Within ωB97X-D3(BJ), the gas-phase oxidative addition Mo(EtCp)2 + H2 → MoH2(EtCp)2 is found to have a d(H–H) of the cleaved bond in the product of 2.04 angstrom, a Mayer bond index of the former H–H bond in the product of 0.00, a length of the newly formed Mo–H bond in the product of 1.67 angstrom and a net atomic charge of Mo in the product from Hirshfeld population analysis of 0.35 e. Within ωB97X-D3(BJ), the transition state of the gas-phase protolysis SiH(N(CH3)2)3 + HI → SiI(N(CH3)2)3 + H2 (on the singlet potential energy surface) is found to have a d(H–H) of the forming bond of 0.87 angstrom and a H-H Mayer bond order (forming bond) of 0.53.